Calculated properties

Ba$_{2}$SrRuO$_{6}$ (R-3), substitutional N on the O site, substituted fraction x = 1/24 by GGA-PBEsol (remark: not the ground state; doubtful) → electronic density of states near the Fermi level (within about 0.4 eV) 0.362 states/eV per atom, spin polarization near the Fermi level 23.90 %, total spin moment per cell 2.522 μB, largest atomic spin magnetic moment 1.006 μB